DFT-HSE06 run on zinc-blende SiC, vanadium incorporated on the silicon sublattice, 3C polytype, charge -1, spin 1, about Td symmetry, nucleus: V with 4 C at 2.02 Å, part of the defect and with the most spin (remark: not checked against measurements) finished: eQV_zz/h (⁵¹V) = 0.00 MHz
DFT-HSE06 run on diamond-cubic Ge [Fd-3m, no. 227], vanadium in an interstitial position, at the measured lattice, charge +1, spin 2, about Td symmetry, nucleus: V with 10 Ge at 2.57 to 2.87 Å, part of the defect and with the most spin (remark: not checked against measurements; a mean over unlike nuclei or directions) finished: eQV_zz/h (⁵¹V) = 0.00 MHz